Computed values

When monoclinic (P21/c) ZrO2 with Sr on 6.25% of the cation sites and Ta on 12.5% of the cation sites (stress-free, one quasi-random Zr26Ta4Sr2O64 cell) is calculated with PBEsol (remark: not checked against measurements), the energy relative to the polar o-phase (Pca2_1) is -58.8 meV per formula unit.
We ran r2SCAN+rVV10 on Sr-substituted m-phase Hf0.75Zr0.25O2 (P21/c) with a Sr cation fraction of 3.12% and a compensating O-vacancy fraction of 1.56% (cell and ions relaxed to zero stress, single Hf23Zr8SrO63 SQS cell) (remark: not checked against measurements) and found that its energy relative to the polar o-phase (Pca2_1) is -28.0 meV per formula unit.
When the tetragonal polymorph of Hf0.5Zr0.5O2 (P42/nmc) with 12.5% of its cation sites taken by La and 6.25% by W (cell and ions relaxed to zero stress, single Hf13Zr13La4W2O64 SQS cell) is calculated with r²SCAN (remark: the same calculation in r2SCAN+rVV10 missed its lab check; the tetragonal cell is distorted, and is tetragonal only on average), the energy relative to the polar o-phase (Pca2_1) is -41.1 meV per formula unit.
We ran LDA on monoclinic (P21/c) ZrO2 with Ca on 3.12% of the cation sites, compensating vacancies on 1.56% of the O sites and uncompensated vacancies on 3.12% of the O sites (stress-free, one quasi-random Zr31CaO61 cell) (remark: not checked against measurements; a structure wasn't relaxed in its final electronic state; sensitive to the k-mesh or electronic state) and found that its energy relative to the polar o-phase (Pca2_1) is -28.3 meV per formula unit.
When monoclinic P21/c ZrO2 co-doped with Ba (3.12%) and W (3.12%) on the cation sublattice (cell and ions relaxed to zero stress, single Zr30BaWO64 SQS cell) is calculated with r²SCAN (remark: not checked against measurements), the energy relative to the polar o-phase (Pca2_1) is -35.7 meV per formula unit.
We ran r²SCAN on monoclinic (P21/c) Hf0.5Zr0.5O2 with La on 3.12% of the cation sites and H on 1.56% of the anion sites (stress-free, one quasi-random Zr16Hf15LaO63H cell) (remark: not checked against measurements) and found that its energy relative to the polar o-phase (Pca2_1) is -41.3 meV per formula unit.
When Mg,Nb co-doped antipolar orthorhombic Pbca HfO2 with 6.25% Mg and 12.5% Nb on the cation sites (cell and ions relaxed to zero stress, single Hf26Nb4Mg2O64 SQS cell) is calculated with r2SCAN+rVV10 (remark: not checked against measurements), the energy relative to the polar o-phase (Pca2_1) is -13.0 meV per formula unit.
When monoclinic (P21/c) Hf0.5Zr0.5O2 with Ge on 6.25% of the cation sites and Ti on 6.25% of the cation sites (stress-free, one quasi-random Hf14Zr14Ge2Ti2O64 cell) is calculated with HSE06 on r2SCAN+rVV10 geometries (remark: not checked against measurements), the energy relative to the polar o-phase (Pca2_1) is -55.5 meV per formula unit.